Computed values

| Formula | Symmetry | System | Theory | Result |
|---|---|---|---|---|
| gallium carbide (Ga<sub>3</sub>C) | R-3m, #166 | using the Al<sub>3</sub>C cell parameters | HSE06 | DOS near E<sub>F</sub> (about ±0.2 eV) 0.282 states/eV per atom; Fermi velocity averaged over the Fermi surface 8.945 10⁵ m/s |
| calcium bismuth selenide (CaBiSe<sub>3</sub>) | C2/m, #12 | using the BaBiSe<sub>3</sub> cell parameters | DD-PBE0+SOC | theoretical VBM–CBM gap 1.16 eV |